First-principles data

crystal & symmetry & theory & remark & magnetic moment [μ_B/atom] \\
\hline
Ge$_{2}$SiP$_{4}$ & No. 164 & r²SCAN+rVV10 & - & 0.00 \\
Zn$_{3}$AlSb$_{3}$ & No. 15 & r²SCAN+rVV10 & - & 0.00 \\
PtAu$_{2}$CrO$_{6}$ & No. 65 & r²SCAN+U & - & 0.07 \\
MoSeF$_{7}$ & No. 2 & r²SCAN+U+rVV10 & - & 0.00 \\
Cu4AuPO4 & P1 & r²SCAN+rVV10 & the magnetic order is undecided & 0.02 \\
CaRuO$_{5}$ & No. 14 & r2SCAN & the magnetic order is undecided & 0.14 \\
Ti$_{3}$Fe$_{4}$Ge & No. 229 & PBEsol & - & 0.00 \\
W3N5 & C2/m & r2SCAN & - & 0.00 \\
YCuNiS$_{4}$ & No. 62 & r²SCAN+rVV10 & - & 0.00 \\
Zn$_{2}$HfO$_{4}$ & No. 91 & r2SCAN & - & 0.00 \\
GeSb$_{2}$Se$_{5}$ & No. 14 & HSE06+D3 & - & 0.00 \\
Li$_{10}$Rh$_{2}$H$_{7}$ & No. 164 & r2SCAN & the magnetic order is undecided & 0.00 \\
Cr$_{2}$SeS & No. 187 & r2SCAN & the magnetic order is undecided & 0.00 \\
K$_{4}$CaAl$_{2}$H$_{12}$ & No. 166 & r2SCAN & - & 0.00 \\
Cu$_{2}$HfO$_{3}$ & No. 161 & r2SCAN & - & 0.00 \\
Ti$_{8}$Si & No. 155 & r2SCAN & - & 0.14 \\
Ge$_{2}$MoS$_{7}$ & No. 3 & r²SCAN+rVV10 & - & 0.00 \\
Sc$_{2}$InN$_{2}$ & No. 59 & r2SCAN & - & 0.00 \\
Cs$_{12}$TiPb$_{5}$Sn$_{3}$S$_{4}$ & No. 1 & r²SCAN+rVV10 & - & 0.00 \\
hafnium titanate (HfTiO$_{4}$) & No. 113 & r²SCAN+U & - & 0.00 \\
SrMo2O7 & P21/c & r2SCAN & - & 0.00 \\
SnMo$_{2}$O$_{7}$ & No. 14 & r²SCAN+rVV10 & - & 0.00 \\
ScGa$_{3}$O$_{3}$ & No. 115 & r2SCAN & - & 0.00 \\
HfTi2O5 & P21/c & HSE06 & - & 0.00 \\
Ga$_{2}$Te & No. 6 & r²SCAN+rVV10 & - & 0.00 \\
CrMoO$_{3}$ & No. 13 & r²SCAN+U & - & 0.00 \\
Ti3Se7 & P-1 & r²SCAN+rVV10 & - & 0.00 \\
La$_{2}$Zn$_{3}$P$_{4}$ & No. 31 & r²SCAN+rVV10 & - & 0.00 \\
YRhGaSb$_{3}$ & No. 12 & r²SCAN+rVV10 & - & 0.00 \\
HgZn$_{2}$In$_{4}$Se$_{9}$ & No. 156 & r²SCAN+rVV10 & - & 0.00 \\
SnGeO$_{4}$ & No. 65 & r²SCAN+rVV10 & - & 0.00 \\
Mn$_{6}$PbSn & No. 187 & r2SCAN & - & 1.01 \\